{"formula": "Zr₁₅InSi₁₆", "sg": "Cm, No. 8", "xc": "r²SCAN", "ρ_calc [g/cm3]": 5.65, "energy above the convex hull of competing phases [meV atom⁻¹]": 67, "cohesive energy Ec [eV per atom]": 5.93, "electronic density of states at the Fermi level N(EF) [per eV per atom]": 0.30}
{"formula": "BaPdAs₂(150) surface", "sg": "Cmcm, No. 63", "xc": "r²SCAN", "E_surf [J/m^2]": 0.67}
{"formula": "MnNi₅", "sg": "Cmmm, No. 65", "case": "B interstitial (Bᵢ)", "xc": "r²SCAN", "E_bind (single B interstitial) [eV]": -0.04, "lattice volume expansion due to a single boron interstitial [Å3]": 8.5, "difference in total cell magnetic moment (with minus without one interstitial B atom) [μB]": -1.29}
{"formula": "GaAl₃O₆", "sg": "P1̄, No. 2", "xc": "r²SCAN", "G-modulus [GPa]": 104, "E [GPa]": 266}
{"formula": "La₃B₂N₅", "sg": "P2₁/c, No. 14", "xc": "r²SCAN", "ΔEf [eV per atom]": -1.58}
{"formula": "Ba₃Au₄Sb₄(801̄) surface", "sg": "C2/m, No. 12", "xc": "r2SCAN+rVV10", "E_surf [J/m^2]": 0.62}
{"formula": "CuCdAlTe₃", "sg": "Cm, No. 8", "xc": "r2SCAN+rVV10", "ρ_calc [g/cm3]": 5.52, "energy above the convex hull of competing phases [meV atom⁻¹]": 16, "cohesive energy Ec [eV per atom]": 3.21}
{"formula": "ScNi₃As₂", "sg": "C2/m, No. 12", "case": "S interstitial (Sᵢ)", "xc": "r²SCAN", "E_bind (single S interstitial) [eV]": -0.68, "lattice volume expansion due to a single sulfur interstitial [Å3]": 19.2, "difference in total cell magnetic moment (with minus without one interstitial S atom) [μB]": 0.00}